Q: What does TASK give for oxygen interstitial close to the amorphous ZrO$_{2}$/amorphous Al$_{2}$O$_{3}$ interface (a-Al$_{2}$O$_{3}$, 2.7 Å from interface 1, neighbours 1 Al + 1 O at q = +2, 2 Al + 1 Zr at q = -2) (remark: one site in one model; a metastable level in HSE06; the same calculation in HSE06 missed its lab check)?
A: The thermodynamic transition level ε(+2/+1) relative to the valence band maximum of amorphous ZrO$_{2}$ is 0.53 eV and the thermodynamic transition level ε(+1/0) relative to the valence band maximum of amorphous ZrO$_{2}$ is 0.35 eV.